DFT (r2SCAN) predicts that the (100) surface of ScHf3N4 in Pm-3m has a surface energy of 1.6 J/m².
DFT (r2SCAN) predicts that CdSnP2 chalcopyrite has a density of 4.77 g/cm³, an energy above competing phases of -26 meV/atom and a cohesive energy of 2.95 eV/atom. In experiments on it, the density is 4.86 g/cm³ (chalcopyrite, from lattice constants).
DFT (r2SCAN) predicts that Ni5Ge3 in Cm has a magnetic moment of 0.0 μB per atom.
DFT (r2SCAN) gives the (10-12) surface of Ge2Te3 in P-31m a surface energy of 0.1 J/m².
DFT (r2SCAN) predicts that rhombohedral Ta3Ru2 in R-3m, No. 166 has a shear modulus of 99 GPa and a Young's modulus of 264 GPa.
DFT (r2SCAN) predicts that hexagonal LaWB4 in P6/mmm, No. 191 has a bulk modulus of 216 GPa.
DFT (r2SCAN) gives triclinic Li6Zn2Ta5Sb5O30 in P1, No. 1 a bulk modulus of 154 GPa.
r²SCAN, without spin-orbit coupling, over all directions gives NaCd2InS4 in I-42m an electron effective mass of 0.22 electron masses.
DFT (r2SCAN) predicts that tetragonal NiPdCu6Be in I4mm, No. 107 has a magnetic moment of 0.0 μB per atom.
DFT (r2SCAN) gives Ti2Pt9Sn in P-3m1 a logarithmic mean energy of the phonons that couple in r2SCAN of 10.8 meV and a product of λ and the phonons' mean square energy of 32 meV².
DFT (r2SCAN) gives monoclinic Cr4AlSiB4 in P2/m, No. 10 a density of 5.63 g/cm³, an energy above competing phases of 19 meV/atom, a cohesive energy of 5.06 eV/atom and a states at Fermi level of 0.26 per eV per atom.
r²SCAN+rVV10 gives orthorhombic LuIn2S4 in Imma, No. 74 a magnetic moment of 0.0 μB per atom.
DFT (PBEsol) predicts that hexagonal Au5Pb in P6/mmm, No. 191 has a magnetic moment of 0.0 μB per atom.
r²SCAN+rVV10 gives hexagonal NaBeSb in P6_3/mmc, No. 194 a magnetic moment of 0.0 μB per atom.
DFT (r2SCAN) gives tetragonal Sr4ThRh4Ge4H5F in I-4m2, No. 119 a magnetic moment of 0.0 μB per atom.
r²SCAN+rVV10 gives a (051) slab of orthorhombic CuMgHg2GaTe5 in C222_1, No. 20 a surface energy of 0.4 J/m².
DFT (r2SCAN) predicts that a (10-11) slab of hexagonal SrBe3O4 in P-62c, No. 190 has a surface energy of 1.3 J/m².
r²SCAN+rVV10 predicts that monoclinic NdScTe6 in Pm, No. 6 has a bulk modulus of 26 GPa.
r²SCANh, of the electrons alone, at long wavelengths gives ilmenite CdTiO3 in R-3 a birefringence of 0.154 and a refractive index of 2.204.
DFT (r2SCAN) predicts that orthorhombic TiRu3O8 in Immm, No. 71 has a ratio of the second-greatest to the greatest of the three principal plasma energies of 0.70, a share of sunlight that a flat surface absorbs of 63 %, a transmittance of daylight through a film 10 nm thick of 54 %, a plasmonic quality −ε1/ε2 at 633 nm of 0.00, a reflectance at 633 nm of 27 % and a contrast of the reflectance between polarisations at 633 nm of 22 points.
Boltzmann equation in r²SCAN+U predicts that monoclinic Tm9Cr3Sb4O28 in P2, No. 3 (temperature: 300) (remark: without scattering by spins) has a mean lattice thermal conductivity in r2SCAN+U at 300 K of 1.58 W/(m K), a lattice thermal conductivity in its worst direction at 300 K by the Boltzmann equation in r2SCAN+U of 1.27 W/(m K) and a ratio of the best direction's lattice thermal conductivity to the worst's at 300 K by the Boltzmann equation in r2SCAN+U of 1.52.
Boltzmann equation in PET-MAD, on a structure that the potential relaxed and DFT didn't gives rhombohedral AuAcO2 in R-3m, No. 166 (temperature: 300) a mean lattice thermal conductivity at 300 K by the Boltzmann equation in a learned potential of 11.27 W/(m K), a lattice thermal conductivity in its best direction at 300 K by the Boltzmann equation in a learned potential of 13.54 W/(m K), a lattice thermal conductivity in its worst direction at 300 K by the Boltzmann equation in a learned potential of 10.14 W/(m K), a ratio of the best direction's lattice thermal conductivity to the worst's at 300 K by the Boltzmann equation in a learned potential of 1.33, a mean lattice thermal conductivity with one isotope of each element at 300 K by the Boltzmann equation in a learned potential of 11.28 W/(m K) and a mean width of the phonons, as a share of their frequency, at 300 K by the Boltzmann equation in a learned potential of 2.46 %.
G₀W₀@r²SCAN gives rhombohedral TaNbO3F3 in R3m, No. 160 (start: r²SCAN) a quasiparticle weight Z at the Fermi level by G0W0 from r2SCAN of 0.55, a narrowing of the bands at the Fermi level by G0W0 from r2SCAN of 9 % and an occupied bandwidth by G0W0 from r2SCAN of 0.43 eV.
DFT (PBEsol) predicts that a (110) slab of A15 Mo3Ge has a work function of 4.6 eV.